First-principles data

We ran RPA@r2SCAN on LaAgCdSb2 (space group P3m1) and found that its formation energy from the elements is -0.6 eV atom⁻¹.
We ran r2SCAN on Co4Cu5 (space group #139) (remark: doubtful: the cell isn't fully relaxed) and found that its formation energy from the elements is 0.1 eV atom⁻¹.